First-principles data

Formula & Method & Interface separation energy [J m⁻²] & Smallest cross-interface atomic separation [angstrom] & Φ(Mo) − Φ(Ti4O5) [eV] \\
\hline
Im-3m Mo (100) on top of I4/m Ti4O5 (001) & r2SCAN+rVV10 & 3.10 & 2.21 & 1.91 \\